{"formula": "boron nitride (BN)", "sg": "F-43m, no. 216", "case": "substitutional Al on the B site (AlB), 1-in-27 replacement", "xc": "PBEsol+D3(BJ)-ATM", "calculated widest gap near the Fermi level [eV]": 4.123, "calculated gap between filled and empty levels [eV]": 4.123, "experiment": "undoped BN (zincblende, F-43m): band gap = 6.4 eV (300 K)"}
{"formula": "MgSn5O6", "sg": "Pm, no. 6", "xc": "DFT (LDA)", "remark": "doubtful: it includes the strain energy of another functional's geometry", "energy of formation [eV per atom]": -1.53}
{"formula": "ThGaSi", "sg": "I-4m2, no. 119", "case": "neutral Th vacancy (VTh) (next to 4 Ga and 8 Si), 30-atom host supercell, chemical potentials taken from the elemental phases", "xc": "PET-MAD-S 1.6 (machine-learned potential)", "defect formation energy [eV]": 3.35}
{"formula": "LaNiBP", "sg": "P4/nmm, no. 129", "case": "(100) face, 6.0 Å thick", "xc": "DFT-PBEsol", "surface energy [J/m²]": 1.36}
{"formula": "tungsten monophosphide (WP)", "sg": "I41md, no. 109", "case": "(110) face, 6.8 Å thick", "xc": "DFT-PBEsol", "mean distance to the nearest neighbour [Å]": 2.355, "distance between the film's outermost nuclei [Å]": 5.788, "shortest distance between two atoms [Å]": 2.280}
{"formula": "Al2PSb", "sg": "P3m1", "case": "neutral Sb-on-P antisite, 36-atom cell, from the pure elements", "xc": "DFT (r2SCAN)", "defect formation energy [eV]": 0.73}
{"formula": "TaSi4C5", "sg": "P3m1", "case": "Ga substituting for Si (site 4 of 4), 1 in 28", "xc": "DFT (r2SCAN)", "density of states within about 0.4 eV of the Fermi level [states/eV per atom]": 0.178}
{"formula": "FePdSi2", "sg": "P21, no. 4", "case": "(001) face, 14.0 Å thick", "xc": "DFT (r2SCAN)", "remark": "doubtful", "work function [eV]": 4.65}
{"formula": "Mn2Al5", "sg": "P4/mbm, no. 127", "case": "(100) face, 13.2 Å thick", "xc": "DFT-PBEsol", "work function [eV]": 4.18}
{"formula": "o-hafnium(IV) oxide", "sg": "Pca21, no. 29", "case": "(100) face, 7.8 Å thick", "xc": "DFT-PBEsol", "ionization potential [eV]": 7.26}
{"formula": "SnSi2", "sg": "P3m1, no. 156", "case": "(11-20) face, 4.1 Å layer with hydrogen surface passivation", "xc": "PW91", "ionization potential [eV]": 5.12}
{"formula": "TiO2(B)", "sg": "C2/m", "case": "(001) surface, 12.4 Å film", "xc": "MACE-MPA-0 (machine-learned potential)", "surface energy [J/m²]": 0.35, "experiment": "TiO2 (rutile, P42/mnm): mean surface energy = 2.2 J/m² (surface enthalpy)"}
{"formula": "Hf3SnSe2S6", "case": "two-dimensional structure", "xc": "DFT (r2SCAN)", "ionization potential [eV]": 6.60}
{"formula": "Pd2Cu3", "sg": "R-3m, no. 166", "case": "(10-11) face, 9.3 Å thick", "xc": "DFT-PBE", "density of states within about 0.2 eV of the Fermi level [states/eV per atom]": 0.754}
{"formula": "BiSbTe3", "case": "two-dimensional structure", "xc": "DFT-PBEsol", "lattice constant a [Å]": 4.281, "lattice constant b [Å]": 7.427, "height between the outermost atoms [Å]": 7.431}
{"formula": "L12 ScPt3", "case": "(111) face, 4.6 Å thick", "xc": "AM05", "work function [eV]": 4.61}
{"formula": "W3MoS8", "sg": "Pmm2, no. 25", "case": "neutral S antisite on the W site (SW) (site 1 of 3), 24-atom simulation cell", "xc": "rev-vdW-DF2", "mean outward shift of the defect site's first shell of neighbours [Å]": 0.025, "largest shift of a host atom [Å]": 0.068}
{"formula": "PdCo2Si6", "sg": "P-3m1", "case": "(10-10) surface, 6.5 Å film", "xc": "DFT-PBEsol", "surface energy [J/m²]": 1.86}
{"formula": "K3RbH4", "sg": "Pm-3m", "xc": "DFT-PBEsol", "longitudinal speed of sound in a polycrystal [km/s]": 3.900, "transverse speed of sound in a polycrystal [km/s]": 2.382, "elastic Debye temperature [K]": 274.9}
{"formula": "NbMo", "sg": "Cmmm, no. 65", "xc": "PET-OMat-S (machine-learned potential)", "energy of formation [eV per atom]": -0.06}
{"formula": "Al8P4Sb3As", "sg": "R3m, no. 160", "case": "neutral Al antisite on the P site (AlP) (site 2 of 2), 32-atom simulation cell", "xc": "PBE+D3(BJ)", "remark": "doubtful: the moment doesn't fit the electron count, so bands are partly filled on this k-mesh", "net spin moment of the cell [μB]": 1.556, "largest spin moment on one atom [μB]": 0.525}
{"formula": "CsHClF", "sg": "Ima2, no. 46", "case": "(010) face, 10.3 Å thick", "xc": "DFT (LDA)", "ionization potential [eV]": 6.71}
{"formula": "In6Ga2PAs7", "sg": "Pm, no. 6", "case": "neutral Li interstitial defect (Li_i), 32-atom host supercell, chemical potentials taken from the elemental phases", "xc": "r2SCAN+D3(BJ)-ATM", "remark": "doubtful: it includes the strain energy of another functional's geometry", "defect formation energy [eV]": -0.12}
{"formula": "PtAu", "sg": "R-3m, no. 166", "xc": "DFT-PBEsol", "density of states within about 0.4 eV of the Fermi level [states/eV per atom]": 0.674}